| Compound | Space group | System | Method | Remark | Formation energy [eV] |
|---|---|---|---|---|---|
| PbCd2STe2 | P3m1 | neutral vacancy on the Pb sublattice, 24-atom host supercell, chemical potentials taken from the elemental phases | DFT (LDA) | doubtful: it includes the strain energy of another functional's geometry | 2.28 |
| HfFeRhIn | F-43m | neutral Hf-on-Fe antisite defect, 32-atom host supercell, chemical potentials taken from the elemental phases | DFT-r2SCAN | doubtful | 0.30 |
| LaPd8Cu4 | C2/m | neutral Pd self-interstitial, 26-atom host supercell, chemical potentials taken from the elemental phases | DFT-PBEsol | - | 2.30 |
| Ca2ScPt4Al3 | P-4m2 | neutral Sc-on-Al antisite defect (8-fold site), 30-atom host supercell, chemical potentials taken from the elemental phases | DFT-r2SCAN | - | 0.42 |
| La2AsSb | P6_3/mmc | neutral vacancy on the La sublattice, 32-atom host supercell, chemical potentials taken from the elemental phases | r²SCAN+D3(BJ)-ATM | - | 6.28 |
| Cd6STe5 | C222 | neutral vacancy on the Te sublattice (site 1 of 3), 24-atom host supercell, chemical potentials taken from the elemental phases | DFT-r2SCAN | - | 2.75 |
| Rh3Cu | I4/mmm | neutral Cu-on-Rh antisite (site 1 of 2), 32-atom cell, Cu-rich | DFT-PBEsol | - | 0.56 |
| Au2Cu2SnSb | I4mm | neutral Sn-on-Sb antisite defect, 30-atom host supercell, chemical potentials taken from the elemental phases | r²SCAN+SOC | doubtful: it includes the strain energy of another functional's geometry | -0.20 |
| Y2Sc4InN7 | R-3m | neutral vacancy on the Y sublattice, 42-atom host supercell, chemical potentials taken from the elemental phases | DFT-HSE06 | doubtful: it includes the strain energy of another functional's geometry | 9.70 |
| Hf2AlN MAX phase | P6_3/mmc | neutral H interstitial, 32-atom host supercell, chemical potentials taken from the elemental phases | SevenNet-0 (machine-learned potential) | - | 0.02 |
| Sc3CoAl5 | Amm2 | neutral vacancy on the Al sublattice (6-fold site), 36-atom host supercell, chemical potentials taken from the elemental phases | DFT-HSE06 | doubtful: it includes the strain energy of another functional's geometry | 2.42 |
| Y4Pd3Ge | Pmm2 | neutral Pd vacancy (site 2 of 3), 32-atom cell, from the pure elements | DFT-HSE06 | doubtful: it includes the strain energy of another functional's geometry | 2.27 |
| Hf2Se3Te | Cm | neutral Cu interstitial, 36-atom host supercell, chemical potentials taken from the elemental phases | r²SCAN+D3(BJ) | - | 0.74 |
| Hf2TiPt9 | P4/mmm | neutral Ti-on-Hf antisite defect, 24-atom host supercell, chemical potentials taken from the elemental phases | DFT-r2SCAN | - | 0.98 |
| Mg3Y3IrPt2 | P31m | neutral Mg-on-Y antisite defect, 27-atom host supercell, chemical potentials taken from the elemental phases | DFT-PBEsol | - | 0.90 |
| YCu7O12 | Im-3 | neutral vacancy on the O sublattice, 40-atom host supercell, chemical potentials taken from the elemental phases | DFT-r2SCAN | - | 1.21 |
| AgCr4AlS8 | F-43m | neutral Ag self-interstitial, 28-atom host supercell, chemical potentials taken from the elemental phases | DFT-r2SCAN | not the ground state | 2.40 |
| Y3O | P6322 | neutral O vacancy, 24-atom cell, Y-rich | r²SCAN+SOC | - | -0.01 |
| Ru5Co | R32 | neutral O interstitial, ruthenium-rich, 24 atoms/cell | DFT-HSE06 | doubtful: it includes the strain energy of another functional's geometry | 0.92 |
| Pd2AgSn | P4/mmm | neutral Pd-on-Sn antisite defect, 32-atom host supercell, chemical potentials taken from the elemental phases | DFT-PBEsol | - | 0.52 |
| Ti3ZnO | Cmcm | neutral vacancy on the Zn sublattice, 30-atom host supercell, chemical potentials taken from the elemental phases | BEEF-vdW | doubtful: it includes the strain energy of another functional's geometry | 2.05 |
| InGa2As3 | P1 | neutral Ga self-interstitial, 36-atom host supercell, chemical potentials taken from the elemental phases | DFT-HSE06 | doubtful: it includes the strain energy of another functional's geometry | 3.39 |
| Nb4Pt5Ge5 | C2 | neutral vacancy on the Pt sublattice (8-fold site), 28-atom host supercell, chemical potentials taken from the elemental phases | PET-OMAD-S (machine-learned potential) | - | 2.52 |
| Fr2NaFeCl6 | Fm-3m | neutral vacancy on the Cl sublattice, 30-atom host supercell, chemical potentials taken from the elemental phases | r²SCAN+rVV10 | doubtful: it includes the strain energy of another functional's geometry | 1.98 |
| In3Ga3As2Sb4 | P3m1 | neutral As-on-In antisite defect (site 3 of 3), 36-atom host supercell, chemical potentials taken from the elemental phases | MACE-MPA-0 (machine-learned potential) | - | 1.28 |
| Rb2TeO2F4 | I4/m | neutral Rb vacancy, 36-atom cell, from the pure elements | SevenNet-0 (machine-learned potential) | - | 4.22 |
| Y2Ni4Ga3Si | P-4m2 | neutral Ni-on-Ga antisite defect (4-fold site), 30-atom host supercell, chemical potentials taken from the elemental phases | DFT-r2SCAN | - | 0.93 |
| LaTiAlGe2 | I-4m2 | neutral vacancy on the Ti sublattice, 25-atom host supercell, chemical potentials taken from the elemental phases | r²SCAN+SOC | doubtful: it includes the strain energy of another functional's geometry | 1.16 |
| InAlSb2 | P-4m2 | neutral vacancy on the In sublattice, 32-atom host supercell, chemical potentials taken from the elemental phases | SOGGA11 | doubtful | 1.36 |
| Pb3CdSn3Te7 | P1 | neutral Cd-on-Te antisite (site 4 of 7), 28-atom cell, from the pure elements | DFT-HSE06 | doubtful: it includes the strain energy of another functional's geometry | 2.27 |
| TiCuAl6 | Cmmm | neutral C interstitial, 32-atom host supercell, chemical potentials taken from the elemental phases | BEEF-vdW | doubtful: it includes the strain energy of another functional's geometry | 1.95 |
| BaSrZn2 | R3m | neutral Ba vacancy, 28-atom cell, from the pure elements | optPBE-vdW | doubtful: it includes the strain energy of another functional's geometry | 1.51 |